Simulation summary

With DFT (r2SCAN), we obtain for half-Heusler MgPdSb a TCR at 300 K of 0.35 % per K, a specific electrical resistance at 77 K of 1.8 μΩ-cm, a lowest 8 nm nanowire resistivity among the three axes at 300 K of 23 μΩ-cm, a current-weighted MFP at 300 K of 12 nm, a τ_Drude (300 K) of 12 fs and a Wiedemann–Franz electronic thermal conductivity at 300 K of 71 W/mK.